PBEsol predicts that ordered CuAlSe<sub>1.5</sub>Te<sub>0.5</sub> (C2, No. 5) has a bulk modulus B of 69 GPa.

HSE12s gives a sheet of tin sesquiselenide (Sn<sub>2</sub>Se<sub>3</sub>) (P-3m1, No. 164) (1 layer) a calculated bandgap energy of 0.00 eV.

TASK predicts that Au<sub>2</sub>HgO<sub>4</sub> (I4<sub>1</sub>/a, No. 88) has a calculated bandgap energy of 1.55 eV.

PBEsol gives the (100) MgSnP surface (P4/nmm, No. 129) (4.4 Å film) (remark: doubtful) an electron work function of 4.07 eV.

vdW-DF-C09 gives ZrVGe (I4/mmm, No. 139) a calculated bandgap energy of 0.00 eV.

HSE06 predicts that substitutional La on the Sr site (La<sub>Sr</sub>) in BaSrSnO<sub>4</sub> (Cmcm, No. 63) (1 in 6) (remark: doubtful: it includes the strain energy of another functional's geometry) has a substitution energy E<sub>sub</sub> of 0.37 eV.

r²SCAN+rVV10 gives a sheet of ilmenite SnTiO<sub>3</sub> (1 layer) a formation energy of -2.56 eV/atom.

HSEsol predicts that the (001) surface of La2PdAs (Cmcm) (6.5 Å film) (remark: doubtful: it includes the strain energy of another functional's geometry) has a surface energy σ of 1.19 J m⁻².